[HSE06] monoclinic Cu4SiGeTe6 in Cm: N(E) within ~0.4 eV of E_F = 0.086 states/eV per atom, Cu2GeTe3–Cu2SiTe3 mixing energy (Imm2 endmembers as reference) = -0.205 meV per atom